DFT results

compound & system & method & remark & fraction of the bulk out-of-plane polarization retained at the center of the film [%] \\
\hline
polar tetragonal (P4mm) PbZr₀.₅Ti₀.₅O₃(001) slab between the (001) faces of two short-circuited iridium electrodes & 16 cation planes thick, ending in (Zr,Ti)O2 below and PbO above, ordered alloy, fcc Ir strained to fit the film, abrupt single-domain model, polarized away from the top interface & r2SCAN+rVV10 & not checked against measurements; a band edge is near the Fermi level in r2SCAN+rVV10, so carriers may spill into the film & 88 \\